Simulation summary

formula  symmetry  functional  slope of the CB edge energy vs. temperature at T = 300 K in a fixed cell [meV/K]  zero-point renormalization of the conduction band minimum at fixed lattice parameters [meV]  conduction band edge shift at 300 K (fixed lattice) [meV]
triclinic BaPF7  P-1, #2  r2SCAN  -0.99  -364  -569